[optB86b-vdW on r²SCAN geometries] TiN (Fm-3m), Al migration by the vacancy mechanism, on N's site, paired with a vacancy of N (remark: the same calculation in r2SCAN missed its lab check): activation energy for diffusion with a frozen-in vacancy concentration = 2.02 eV
[LDA] ZnO (wurtzite), Cd content 8.33% of cation sites, stress-free, one quasi-random Zn44Cd4O48 cell, single domain (remark: not checked against measurements): piezoelectric modulus e33 = 1.35 C m⁻², piezoelectric modulus e31 = -0.69 C m⁻², piezoelectric modulus e15 = -0.54 C m⁻², piezoelectric modulus e31,f of a laterally clamped film = -1.43 C m⁻²
[RPBE-D3//r²SCAN+rVV10] HNEtMe adsorbed on amorphous Al2O3 with 7.2 OH per nm², coverage 0.90 per nm², intact (remark: not checked against measurements; one small patch, and a learned potential made the glass; the surface is metastable, as it has a lower form): adsorption energy, negative when adsorption is favourable = -1.41 eV
[LAK on r²SCAN geometries] amorphous indium zinc oxide with an atomic In:Zn ratio of 1:3, O atom (bonded to 1 In and 3 Zn at 1.91 to 2.08 Å), defect-free, quenched sample 3 (remark: such values missed their lab check; a learned potential made the glass; the sign means little, as η is near 1): ¹⁷O NMR quadrupolar coupling parameter C_Q = -1.56 MHz